We ran GGA-PBEsol on AuAsO2 (P21/m) (-0.8% (001) biaxial strain) (remark: without LO-TO splitting) and found that its ω_max(Γ) is 639 cm-1.
We ran SevenNet-l3i5 (machine-learned potential) on Rh2Co3Ni (C2/m) (-1% uniaxial strain along [001]) (remark: without LO-TO splitting) and found that its ω_max(Γ) is 312 cm-1.
When manganese aluminum (Pm-3m) (-1.6% (110) biaxial strain) is calculated with r²SCAN (remark: without LO-TO splitting), the ω_max(Γ) is 334 cm-1.
We ran PET-OMat-S+D3(BJ) (machine-learned potential) on lithium gallium disulfide (I-42d) (remark: without LO-TO splitting) and found that its ω_max(Γ) is 406 cm-1.